Computed values

When an Ga3≡N• dangling bond near the Si<sub>3</sub>N<sub>4</sub>/polar GaN interfaces (0.8 Å into the GaN from interface 2, the N face, (000-1), of GaN against Si3N4, total charge 0, reaction: N• + H2 → N-H + H) is calculated with HISS (remark: one path at one site in one model; not checked against measurements), the reaction energy from separated reactants to separated products is -0.38 eV. We ran PBEsol on the band of the Si-O stretch of OH bonded to Si (mixed with the bend of OH bonded to Si; motion of the slab's own bonds; one mode per cell) at the reacting site before the step Hf-O-H* + Zr(NMe2)4 → Hf-O-Zr(NMe2)3* + HNMe2 (earlier: HfCl4 binds at O-H and loses Cl as HCl, then H2O replaces the grafted group's Cl with OH, releasing HCl (three times)) on α-cristobalite SiO2(101) with 4.9 single silanols per nm² (1.6 nm² cell) and found that its mean length of the stretching bonds is 1.621 Å.